First-principles data

| formula | system | functional | remark | log10 of the ratio of the uptake rate on Cu(111) to that on SiO2 at 150 °C |
|---|---|---|---|---|
| clean Cu(111) surface versus an a-SiO2 surface with 4.1 OH groups per nm² | initial uptake of isopropoxodimethylaluminium after the inhibitor acetylacetone (enol) (100 Pa; a full layer wherever it stays), P_prec = 10 Pa | transition-state theory on rev-vdW-DF2//r2SCAN+rVV10 (no better than guessing on published processes) | this method missed its lab check on sticking probabilities; first steps on ideal surfaces, not a film's selectivity; one patch of a glass that a learned potential made; the reference surface relaxed to a lower form; the slab has a lower form; this approach missed its lab check on selectivity; uptake on Cu(111) is rough; uptake on SiO2 may be too high | -0.4 |